{"formula": "zirconia", "case": "(100) slab, about 10 Å thick, with S for the outermost O", "xc": "DFT (PBEsol)", "mean distance to the nearest neighbour [Å]": 2.109, "height between the outermost atoms [Å]": 10.97, "distance from a replaced site to the nearest atom of the rest of the film [Å]": 2.419}
{"formula": "potassium phosphide", "sg": "P63/mmc, hexagonal", "case": "(0001) surface, 19.4 Å film", "xc": "DFT-LDA", "mean distance to the nearest neighbour [Å]": 3.209, "distance between the film's outermost nuclei [Å]": 17.95, "shortest distance between two atoms [Å]": 3.165}
{"formula": "B2 ZrRu", "sg": "Pm-3m, cubic", "case": "(110) surface, 4.6 Å film", "xc": "DFT (PBEsol)", "mean distance to the nearest neighbour [Å]": 2.626, "distance between the film's outermost nuclei [Å]": 2.279, "shortest distance between two atoms [Å]": 2.626}
{"formula": "TiPdSi2", "sg": "Pmc21, orthorhombic", "case": "(110) surface, 8.8 Å film", "xc": "DFT (PBEsol)", "mean distance to the nearest neighbour [Å]": 2.454, "distance between the film's outermost nuclei [Å]": 6.985, "shortest distance between two atoms [Å]": 2.375}
{"formula": "SnPtSSe3", "sg": "Pm, monoclinic", "case": "freestanding sheet, 1 layer", "xc": "PBE+D3(BJ)", "mean distance to the nearest neighbour [Å]": 2.502, "height between the outermost atoms [Å]": 3.092, "lattice constant a [Å]": 3.726, "lattice constant b [Å]": 6.429}
{"formula": "PbCdTe2", "sg": "R-3m", "case": "(11-20) surface, 4.4 Å film", "xc": "DFT (PBEsol)", "mean distance to the nearest neighbour [Å]": 2.824, "distance between the film's outermost nuclei [Å]": 2.451, "shortest distance between two atoms [Å]": 2.776}
{"formula": "MnNiSeTe", "sg": "P3m1, trigonal", "case": "(11-20) surface, 3.9 Å film", "xc": "DFT (PBE)", "remark": "doubtful", "mean distance to the nearest neighbour [Å]": 2.465, "distance between the film's outermost nuclei [Å]": 2.777, "shortest distance between two atoms [Å]": 2.394}
{"formula": "4H-tin disulfide", "sg": "P63mc, hexagonal", "case": "freestanding sheet, 2 layers", "xc": "PBE+D3(BJ)", "mean distance to the nearest neighbour [Å]": 2.580, "height between the outermost atoms [Å]": 8.820, "mean spacing of the layers [Å]": 5.857}
{"formula": "Co2Si", "sg": "Pnma", "case": "(001) surface, 7.0 Å film", "xc": "DFT (PBEsol)", "mean distance to the nearest neighbour [Å]": 2.290, "distance between the film's outermost nuclei [Å]": 5.763, "shortest distance between two atoms [Å]": 2.225}
{"formula": "Co2NiSi6", "sg": "P-3m1", "case": "(11-20) surface, 5.7 Å film", "xc": "DFT (PBE)", "mean distance to the nearest neighbour [Å]": 2.309, "distance between the film's outermost nuclei [Å]": 3.888, "shortest distance between two atoms [Å]": 2.290}
{"formula": "Nb2AsP", "sg": "Pc, monoclinic", "case": "(010) surface, 4.8 Å film", "xc": "DFT (PBE)", "mean distance to the nearest neighbour [Å]": 2.531, "distance between the film's outermost nuclei [Å]": 4.089, "shortest distance between two atoms [Å]": 2.448}
{"formula": "GdFeO3-type barium zirconium sulfide", "case": "(100) surface, 7.1 Å film", "xc": "DFT (r2SCAN)", "mean distance to the nearest neighbour [Å]": 2.568, "distance between the film's outermost nuclei [Å]": 6.294, "shortest distance between two atoms [Å]": 2.342}
{"formula": "ZrTiN2", "sg": "R-3m, rhombohedral", "case": "(10-10) surface, 5.4 Å film", "xc": "DFT (PBE)", "mean distance to the nearest neighbour [Å]": 1.996, "distance between the film's outermost nuclei [Å]": 4.240, "shortest distance between two atoms [Å]": 1.919}
{"formula": "Cd5HgSe3Te3", "sg": "Cm", "case": "(010) surface, 20.0 Å film", "xc": "DFT (PBEsol)", "mean distance to the nearest neighbour [Å]": 2.657, "distance between the film's outermost nuclei [Å]": 18.58, "shortest distance between two atoms [Å]": 2.573}
{"formula": "YScInN3", "sg": "Imm2, orthorhombic", "case": "(010) surface, 4.7 Å film", "xc": "DFT (PBEsol)", "mean distance to the nearest neighbour [Å]": 2.232, "distance between the film's outermost nuclei [Å]": 2.595, "shortest distance between two atoms [Å]": 2.140}
{"formula": "anti-ThCr2Si2-type Gd2BiO2", "case": "(101) surface, 7.4 Å film", "xc": "DFT (PBEsol)", "mean distance to the nearest neighbour [Å]": 2.396, "distance between the film's outermost nuclei [Å]": 5.906, "shortest distance between two atoms [Å]": 2.125}